Simulation summary

gaseous IF6, name: iodine hexafluoride
functional: binary-encounter-Bethe (BEB) theory on G0W0 levels//ωB97X-D3(BJ)
remark: not checked against measurements
electron-impact total ionization cross section (TICS) at 12 eV: 0.0244 Å²
electron-impact total ionization cross section (TICS) at 15 eV: 0.102 Å²
electron-impact total ionization cross section (TICS) at 20 eV: 1.20 Å²
electron-impact total ionization cross section (TICS) at 30 eV: 4.44 Å²
electron-impact total ionization cross section (TICS) at 50 eV: 8.16 Å²
electron-impact total ionization cross section (TICS) at 70 eV: 9.81 Å²